Simulation summary

monoclinic NbOI$_3$ (No. 8)
functional: r2SCAN, static, by perturbation theory
static powder d$_{eff}$: 34.13 pm/V
largest static nonlinear optical coefficient d for parallel polarisations: 51.88 pm/V

Dy6CdTiO12 (Cm)
functional: r2SCAN, static, by perturbation theory
static powder d$_{eff}$: 2.67 pm/V
largest static nonlinear optical coefficient d for parallel polarisations: 4.71 pm/V

NaCdBSe3 (Cc)
functional: r2SCAN, static, by perturbation theory
static powder d$_{eff}$: 19.84 pm/V
largest static nonlinear optical coefficient d for parallel polarisations: 38.10 pm/V

monoclinic Ta(AsO$_3$)(TeO$_3$) (No. 4)
functional: r2SCAN, static, by perturbation theory
static powder d$_{eff}$: 3.21 pm/V
largest static nonlinear optical coefficient d for parallel polarisations: 5.68 pm/V